Simulation summary

[hybrid DFT (HSE06)] BiYCl6 (P-6, hexagonal): computed band gap = 4.31 eV